- Al₂Sr₂Ge₂P [C2/m]: r2SCAN shear modulus 26.9 GPa, elastic modulus (E) 68.3 GPa, Poisson coefficient 0.27, calculated density 3.96 g/cm³, bulk modulus of elasticity 47.3 GPa, universal anisotropy 2.3
- Ir₃Ge₄ [C2/m]: r2SCAN N_5d(EF) of Ir in states/(eV·Ir atom) 0.44, N_4s(EF) of Ge in states/(eV·Ge atom) 0.039, N_4p(EF) of Ge in states/(eV·Ge atom) 0.34
- UScLi₄O₆ [C2]: r2SCAN+U electron effective mass along the b axis 6.6 m_0, effective electron mass at 9° to the a direction 16 m_0
- SnNSe [P2₁/c]: r2SCAN+rVV10 elastic tensor component C44 35.3 GPa, elastic tensor component C55 4.7 GPa, elastic tensor component C66 1.9 GPa, elastic tensor component C15 -2.1 GPa, elastic tensor component C25 5.2 GPa, elastic tensor component C35 8.8 GPa
- Al₄NiLa₃ [Pmmn]: r2SCAN unscreened free-electron (Drude) plasma energy 2.50 eV, smallest principal Drude plasma energy ħω_p 2.21 eV, ħω of the lowest plasmon 12.37 eV, −Re(ε)/Im(ε) at a wavelength of 633 nm 0.06, solar absorptance of an opaque sample 42 %, daylight transmittance of a 10 nm film 22 %
- Al₂FeTi₄O [P-3m1]: r2SCAN Js 0.12 T, spin polarisation at the Fermi level 10 %
- yttrium fluorosulfide [Pnma]: HSE06 calculated direct gap Eg^dir 4.49 eV, calculated band gap including spin-orbit coupling 4.16 eV
- PuLi₅Se₄ [Immm]: r2SCAN 6d orbital population per Pu atom (occupied states) 2.2, 5f orbital population per Pu atom (occupied states) 5.3, VBM-referenced center of mass of the occupied Pu 5f partial DOS -0.50 eV, 4p orbital population per Se atom (occupied states) 5.0, VBM-referenced center of mass of the occupied Se 4p partial DOS -2.46 eV
- Bi₂Sc₄SbAs [P2/m]: r2SCAN+rVV10 3d orbital population per Sc atom (occupied states) 1.8, occupied Sc 3d band center relative to the Fermi level -2.26 eV, 6s orbital population per Bi atom (occupied states) 1.7, occupied Bi 6s band center relative to the Fermi level -10.94 eV, 6p orbital population per Bi atom (occupied states) 3.9, occupied Bi 6p band center relative to the Fermi level -2.40 eV
- TaRbTeO₆ [Imma]: r2SCAN formation enthalpy -2.15 eV atom⁻¹
- C₂₂H₃₀N₄O₂ [P-1]: r2SCAN+rVV10 mean Bader effective charge QB of C 0.21 e, mean Bader effective charge QB of H 0.07 e, mean Bader effective charge QB of O -1.22 e, mean Bader effective charge QB of N -1.07 e
- CoAgS₂ [P6₃/mmc]: r2SCAN Vzz at the S nucleus 3.15 ×10²¹ V/m², EFG asymmetry parameter η at the S site 0.00, S NQCC (absolute value) 5.29 MHz, frequency of the uppermost S NQR line 2.65 MHz
- IrNiFeTa [Pmmm]: r2SCAN mean imaginary part of the interband dielectric function from 800 to 2500 nm 30
- YCa₂SrS₄ [P2/m]: r2SCAN ε2 at 3 eV excluding the intraband (Drude) term 0.21, ε2 at 5 eV excluding the intraband (Drude) term 4.2
- Sn₄ZnIr₃Ba₂ [P-4m2]: r2SCAN average Bader volume of Ba 25.2 Å3, average Bader volume of Ir 27.3 Å3, average Bader volume of Zn 17.7 Å3, average Bader volume of Sn 22.1 Å3
- AlMgLa₂O₆ [R-3]: r2SCAN ε2 at 3 eV excluding the intraband (Drude) term 0.16, ε2 at 5 eV excluding the intraband (Drude) term 0.04